Computed values

Q: What does r2SCAN+rVV10 give for MoO₂Cl₂/m-ZrO₂(1̄11), hydroxylated (terminal OH: 2.3 nm⁻², bridging OH: 2.3 nm⁻², H₂O: 2.3 nm⁻²) (molecularly adsorbed at 0.75 per nm²) (remark: not checked against measurements; a bond of the surface opens)?
A: The adsorption energy (negative if bound) is -2.32 eV.

Task: estimate the r2SCAN+rVV10 result for a surface Ga atom (bonded to 4 O, and to O of the adsorbate; 1.1 Å below the adsorbate-free surface's top heavy atom) beside the adsorbed product of the step O-MoF5* + H2O → O-MoF4(OH)* + HF (earlier: MoF6 binds at O-H and loses F as HF) on amorphous InGaZnO₄ with 6.9 OH groups/nm² (at a coverage of 0.86/nm²) (remark: one small patch, and a learned potential made the glass; the surface is metastable, as it has a lower form; the product may have lower forms).
Answer: shortest bond length Ga-O 1.85 Å, longest bond length Ga-O 2.00 Å and bond length Ga-O (to the adsorbate) 1.92 Å

Q: What does harmonic transition-state theory on optB88-vdW//rev-vdW-DF2 give for the reaction Mo(cyclo[CCHCHCHCH])(Cp)* → Mo(Cp)* + cyclo[CCHCHCHCH]* on Mo/Si-terminated tetragonal MoSi2(110) (remark: the same calculation in rev-vdW-DF2 missed its lab check on barriers; an adsorbate's ring lies on the surface, and has nearly left its metal; the saddle has no imaginary mode on a rigid slab)?
A: The log10 of the forward rate constant in s⁻¹ (200 °C) is 5.2, the log10 of the forward rate constant in s⁻¹ (300 °C) is 6.5 and the log10 of the forward rate constant in s⁻¹ (400 °C) is 7.5.

Q: What does PBE0-D3(BJ)/SMD//B3LYP-D4 give for HO₂⁻ oxidation of the silicon–hydrogen bond of SiH₂(OH)-H in aqueous medium (stepwise oxidative pathway, 1 M etchant, 3 added explicit waters) (remark: this method missed its lab check)?
A: The Gibbs energy barrier at 25 °C (largest rise from the reactants or any minimum reached first) is 52.3 kJ/mol and the log10 of the Eyring rate per bond in s⁻¹ (25 °C, 1 mol/L of etchant) is 3.6.

Task: estimate the DFT-HSE06 result for a near-interface Si vacancy, SiO₂ on the polar faces of 4H SiC, model no. 4 (interface 2: SiO₂ on C-face 4H-SiC(0001̄), depth in SiC: 1.3 Å, nearest neighbors of site: 4 C) (remark: one site in one model; the defect moves or rebonds away from this site).
Answer: net spin moment (charge state +2) 0.00 μB and shortest distance across the vacancy, C-C (charge state +2) 1.51 Å

Q: What does r2SCAN+rVV10 give for the band of the symmetric Ti-Cl stretch of Cl bonded to Rh and Ti (one mode per cell) at the reacting site before the step TiCl3* → TiCl2* + Cl* (earlier: TiCl4 dissociates at its bond to Cl) on uncovered (111) face of rhodium (cell area 1.0 nm²) (remark: such values missed their lab check in r2SCAN+rVV10)?
A: The harmonic wavenumber is 323 cm-1.

Task: estimate the LAK on r2SCAN geometries result for an O atom (bonded to 2 Ga and 1 Zn at 1.83 to 1.92 Å) in amorphous In-Ga-Zn-O (In:Ga:Zn = 1:2:1) (melt-quench model no. 5, without defects) (remark: such values missed their lab check; a learned potential made the glass).
Answer: quadrupole coupling C_Q of ¹⁷O -4.00 MHz

Task: estimate the r2SCAN+rVV10 result for a Si dangling bond (backed by one Ge, one O and one Si) near the interface of HfO₂/SiO₂ on Si₀.₇₅Ge₀.₂₅(001) strained to Si (0.6 Å into the Si0.75Ge0.25 from interface 1, the upper (001) face of Si0.75Ge0.25 against SiO2, total charge 0, reaction: Si• + HF → Si-F + H) (remark: one path at one site in one model; not checked against measurements).
Answer: reaction energy from separated reactants to separated products -0.21 eV

Q: What does ωB97M-V//r2SCAN+rVV10 give for TaF₅ adsorbed at the bare (1̄11) face of monoclinic HfO₂ (molecularly adsorbed at 0.76 per nm²) (remark: not checked against measurements; counts from the monomer, though the vapour can be largely dimers; at best metastable, as a reacted form is lower in r2SCAN+rVV10)?
A: The adsorption energy (negative if bound) is -3.67 eV.

Q: What does r2SCAN molecular dynamics give for a primary N recoil in GaN (space group P6₃mc) (wurtzite, PKA bonded to 4 Ga, 192-atom supercell at 0 K, recoil direction [-1 0.57 0.43 0.55], 33° from the direction to a bonded neighbor, impact parameter 1.1 Å with the Ga atom 1.6 Å ahead, single trajectory at a PKA energy of 17.2 eV)?
A: The potential energy over the perfect crystal's (at 2.92 fs) is 2.28 eV, the potential energy over the perfect crystal's (at 3.66 fs) is 3.62 eV, the potential energy over the perfect crystal's (at 5.16 fs) is 6.82 eV, the potential energy over the perfect crystal's (at 7.64 fs) is 8.95 eV, the potential energy over the perfect crystal's (at 11.81 fs) is 7.70 eV and the potential energy over the perfect crystal's (at 17.48 fs) is 10.97 eV.

Task: estimate the optB88-vdW//rev-vdW-DF2 result for SiH₂OC(CF₃)(CHC(CF₃)(O))* → hfac* + SiH₂* on Ir(100) (hfac: hexafluoroacetylacetonate) (remark: the same calculation in rev-vdW-DF2 missed its lab check; the saddle is mainly another motion than the bond's breaking; further bonds break past the saddle).
Answer: activation barrier from the adsorbed reactant 0.37 eV

Q: What does binary-encounter-Bethe (BEB) theory on G0W0 levels//ωB97X-D3(BJ) give for gaseous Pt(OH)2 (name: dihydroxoplatinum) (remark: not checked against measurements; a ground state's spin is unsure)?
A: The peak total electron-impact ionization cross section is 10.8 Å² and the electron energy at the peak of the ionization cross section is 83 eV.